* bare (10-10)-oriented AlN surface, ordered monolayer of the phosphonic acid C4H11O3P (R-PO(OH)2 → RPO3H* + H*, R = butyl, H* on a surface anion), 2-molecule cell, 4.32 molecules/nm²: BEEF-vdW on rev-vdW-DF2 geometries (remark: this kind of calculation missed its lab check; such changes were mostly too negative; protons moved, so the layer isn't quite the equation's product; the molecules pull a cation off the surface, and may etch it) coating-induced vacuum level shift without band bending -0.59 eV
* clean wurtzite ZnO(10-10), ordered monolayer of the phosphonic acid C11H23O3P (R-PO(OH)2 → RPO3H* + H*, R = undec-10-enyl, H* on a surface anion), 2-molecule cell, 2.39 molecules/nm²: optB88-vdW on rev-vdW-DF2 geometries (remark: this kind of calculation missed its lab check; such changes were mostly too negative; protons moved, so the layer isn't quite the equation's product) coating-induced vacuum level shift without band bending 0.03 eV
* bare (110)-oriented RuAl surface, ordered monolayer of the phosphonic acid C8H19O3P (R-PO(OH)2 → RPO3H* + ½ H2, R = octyl), 1-molecule cell, 3.99 molecules/nm²: BEEF-vdW on rev-vdW-DF2 geometries (remark: this kind of calculation missed its lab check; r2SCAN+rVV10's magnetism here may be an artefact; such changes were mostly too negative) work function shift relative to the uncoated surface -0.95 eV
* unmodified platinum (111), ordered monolayer of the phosphonic acid C11H25O3P (R-PO(OH)2 → RPO3H* + ½ H2, R = undecyl), 2-molecule cell, 4.28 molecules/nm²: optB88-vdW on rev-vdW-DF2 geometries (remark: this kind of calculation missed its lab check; such changes were mostly too negative; noisy by about 0.05 eV) work function shift relative to the uncoated surface -1.83 eV
* bare (100)-oriented TiC surface, ordered monolayer of the phosphonic acid C8H19O3P (R-PO(OH)2 → RPO3H* + ½ H2, R = octyl), 2-molecule cell, 3.06 molecules/nm²: rev-vdW-DF2 (remark: this kind of calculation missed its lab check; such changes were mostly too negative) work function shift relative to the uncoated surface -0.22 eV
* unmodified rhenium (0001), ordered monolayer of the carboxylic acid C13H26O2 (R-COOH → RCOO* + ½ H2, R = dodecyl), 1-molecule cell, 3.81 molecules/nm²: rev-vdW-DF2 (remark: this kind of calculation missed its lab check; such changes were mostly too negative) work function shift relative to the uncoated surface -1.66 eV
* unmodified palladium (111), ordered monolayer of the phosphonic acid C4H11O3P (R-PO(OH)2 → RPO3H* + ½ H2, R = butyl), 1-molecule cell, 5.09 molecules/nm²: BEEF-vdW on rev-vdW-DF2 geometries (remark: this kind of calculation missed its lab check; r2SCAN+rVV10's magnetism here may be an artefact; such changes were mostly too negative) work function shift relative to the uncoated surface -1.46 eV
* unmodified cobalt (0001), ordered monolayer of the carboxylic acid C7HF5O2 (R-COOH → RCOO* + ½ H2, R = pentafluorophenyl), 2-molecule cell, 3.17 molecules/nm²: r²SCAN+rVV10 on rev-vdW-DF2 geometries (remark: this kind of calculation missed its lab check; such changes were mostly too negative) work function shift relative to the uncoated surface 0.01 eV
* adsorbate-free rutile-type TiO2(110), ordered monolayer of the carboxylic acid C7H6O2 (R-COOH → RCOO* + H*, R = phenyl, H* on a surface anion), 2-molecule cell, 5.23 molecules/nm²: r²SCAN+rVV10 on rev-vdW-DF2 geometries (remark: this kind of calculation missed its lab check; sensitive to the slab's thickness; such changes were mostly too negative; not every molecule is bonded to the surface; protons moved, so the layer isn't quite the equation's product) coating-induced vacuum level shift without band bending -2.50 eV
* bare GaN(10-10), ordered monolayer of the phosphonic acid C7H9O3P (R-PO(OH)2 → RPO3H* + H*, R = benzyl, H* on a surface anion), 2.43 molecules per nm², 2 per cell: r²SCAN+rVV10 on rev-vdW-DF2 geometries (remark: this kind of calculation missed its lab check; such changes were mostly too negative; protons moved, so the layer isn't quite the equation's product) coating-induced vacuum level shift without band bending 0.40 eV
* bare monoclinic ZrO2(-111), ordered monolayer of the thiol C12H23F3S (R-SH → RS* + H*, R = 12,12,12-trifluorododecyl, H* on a surface anion), 2.25 molecules per nm², 1 per cell: BEEF-vdW on rev-vdW-DF2 geometries (remark: this kind of calculation missed its lab check; such changes were mostly too negative) coating-induced vacuum level shift without band bending -0.26 eV
* bare ZrN(100), ordered monolayer of the carboxylic acid C9H18O2 (R-COOH → RCOO* + ½ H2, R = octyl), 3.18 molecules per nm², 1 per cell: BEEF-vdW on rev-vdW-DF2 geometries (remark: this kind of calculation missed its lab check; such changes were mostly too negative) work function shift relative to the uncoated surface 0.16 eV
* unmodified aluminum (111), ordered monolayer of the thiol C11H24S (R-SH → RS* + ½ H2, R = undecyl), 1-molecule cell, 4.84 molecules/nm²: BEEF-vdW on rev-vdW-DF2 geometries (remark: this kind of calculation missed its lab check; such changes were mostly too negative; a thicker slab binds a little more weakly) work function shift relative to the uncoated surface -0.86 eV
* bare β-Ga2O3(010), ordered monolayer of the alcohol C18H38O (R-OH → RO* + H*, R = octadecyl, H* on a surface anion), 4.37 molecules per nm², 3 per cell: r²SCAN+rVV10 on rev-vdW-DF2 geometries (remark: this kind of calculation missed its lab check; such changes were mostly too negative) coating-induced vacuum level shift without band bending -1.79 eV
* bare WC(0001), ending in W, ordered monolayer of the carboxylic acid C9H18O2 (R-COOH → RCOO* + ½ H2, R = octyl), 1-molecule cell, 4.55 molecules/nm²: BEEF-vdW on rev-vdW-DF2 geometries (remark: this kind of calculation missed its lab check; such changes were mostly too negative; a carboxylate has bent over, and binds through its carbon too) work function shift relative to the uncoated surface -0.49 eV
* unmodified iridium (111), ordered monolayer of the amine C10H6F17N (R-NH2 → RNH2*, R = 1H,1H,2H,2H-perfluorodecyl), 1-molecule cell, 2.62 molecules/nm²: optB88-vdW on rev-vdW-DF2 geometries (remark: this kind of calculation missed its lab check; such changes were mostly too negative; noisy by about 0.05 eV) work function shift relative to the uncoated surface -1.30 eV